Calculated properties

Formula  Space group  Case  Method  Electron effective mass [m_e]
H3Se2  P1, #1  at 1 GPa  rev-vdW-DF2  0.38